Calculated properties

Formula; Space group; Case; Theory; Remark; Result
tetragonal BaTiO3; -; Ge-on-Ti substitution (Ge_Ti); HSE06; "the perfect host is probably unstable at 0 K; this charge state isn't settled"; "dNN(Ge–O) at q = -2 1.98 Å; Δr(Ge) from the lattice site, q = -2 0.13 Å"
cubic Sc2O3; Ia-3; Ge-on-Sc substitution (Ge_Sc), at the 8a Wyckoff position with 6 O nearest neighbours, average distance 2.12 Å; r2SCAN; -; "dNN(Ge–O) at q = +1 1.94 Å; Δr(Ge) from the lattice site, q = +1 0.00 Å"
ZrO2; P4_2/nmc; Ge-on-Zr substitution (Ge_Zr); r2SCAN; -; "dNN(Ge–O) at q = 0 1.81 Å; Δr(Ge) from the lattice site, q = 0 0.00 Å"
B-Ta2O5; -; Ge-on-Ta substitution (Ge_Ta); HSE06; this charge state isn't settled; "dNN(Ge–O) at q = +1 1.77 Å; Δr(Ge) from the lattice site, q = +1 0.21 Å; dNN(Ge–O) at q = 0 1.86 Å; Δr(Ge) from the lattice site, q = 0 0.20 Å; dNN(Ge–O) at q = -1 1.82 Å; Δr(Ge) from the lattice site, q = -1 0.11 Å"
α-TeO2; P41212; Ge on Te's site; HSE06; -; "dNN(Ge–O) at q = 0 1.72 Å; Δr(Ge) from the lattice site, q = 0 0.51 Å; dNN(Ge–O) at q = -2 1.91 Å; Δr(Ge) from the lattice site, q = -2 0.02 Å"
inverse spinel Zn2SnO4; P4_122; Ge-on-Zn substitution (Ge_Zn), at the 4a Wyckoff position with 6 O nearest neighbours, average distance 2.13 Å; r2SCAN; -; "dNN(Ge–O) at q = +2 1.89 Å; Δr(Ge) from the lattice site, q = +2 0.09 Å"
MgO; -; Ge-on-Mg substitution (Ge_Mg); HSE06; -; "dNN(Ge–O) at q = +2 1.93 Å; Δr(Ge) from the lattice site, q = +2 0.01 Å"
alpha-BeO; -; Ge-on-Be substitution (Ge_Be); r2SCAN; -; "dNN(Ge–O) at q = +2 1.76 Å; Δr(Ge) from the lattice site, q = +2 0.04 Å; dNN(Ge–O) at q = +1 1.88 Å; Δr(Ge) from the lattice site, q = +1 0.02 Å; dNN(Ge–O) at q = 0 2.00 Å; Δr(Ge) from the lattice site, q = 0 0.07 Å"
tetragonal PbTiO3; P4mm; Ge on Ti's site; DD-RSH-CAM; this charge state isn't settled; "dNN(Ge–O) at q = +2 1.76 Å; Δr(Ge) from the lattice site, q = +2 0.12 Å; dNN(Ge–O) at q = 0 1.73 Å; Δr(Ge) from the lattice site, q = 0 0.04 Å; dNN(Ge–O) at q = -2 1.82 Å; Δr(Ge) from the lattice site, q = -2 0.22 Å"
Dy₂O₃; Ia3̄, cubic; Ge dopant on a Dy site, on the 8a site with 6 O neighbours at a mean 2.28 Å; r2SCAN; -; "dNN(Ge–O) at q = +1 1.99 Å; Δr(Ge) from the lattice site, q = +1 0.00 Å"
hafnon (HfSiO4); -; Ge-on-Hf substitution (Ge_Hf); HSE06; -; "dNN(Ge–O) at q = +2 1.85 Å; Δr(Ge) from the lattice site, q = +2 0.48 Å; dNN(Ge–O) at q = 0 1.92 Å; Δr(Ge) from the lattice site, q = 0 0.27 Å; dNN(Ge–O) at q = -2 2.21 Å; Δr(Ge) from the lattice site, q = -2 0.01 Å"
Pb2ZrTiO6; R3m; Ge-on-Zr substitution (Ge_Zr); HSE06; this charge state isn't settled; "dNN(Ge–O) at q = +4 1.82 Å; Δr(Ge) from the lattice site, q = +4 0.18 Å; dNN(Ge–O) at q = +2 1.73 Å; Δr(Ge) from the lattice site, q = +2 0.58 Å; dNN(Ge–O) at q = 0 1.84 Å; Δr(Ge) from the lattice site, q = 0 0.19 Å"
alpha-quartz SiO2; -; Ge-on-Si substitution (Ge_Si); DD-RSH-CAM; this charge state isn't settled; "dNN(Ge–O) at q = +1 1.67 Å; Δr(Ge) from the lattice site, q = +1 0.23 Å; dNN(Ge–O) at q = 0 1.70 Å; Δr(Ge) from the lattice site, q = 0 0.05 Å; dNN(Ge–O) at q = -2 1.78 Å; Δr(Ge) from the lattice site, q = -2 0.47 Å"